PBEsol ΔSCF on r2SCAN+rVV10 geometries run on fluorinated (1̄11) surface of monoclinic HfO₂ with 18.3 F atoms per nm², surface Hf atom (bonded to 3 O and 4 F, and to S of the adsorbate; 2.1 Å below the adsorbate-free surface's top heavy atom) beside intact adsorbed BuSH, adsorbate coverage of 0.76 per nm² (remark: its lab check passed, but had no case like this; the surface is metastable, as it has a lower form; a bond of the surface opens; less sure, as electrons probably drifted into a level that the hole pulls down; less sure for a transition metal in a compound) finished: XPS chemical shift of Hf 4f7/2 from the substrate component = 0.79 eV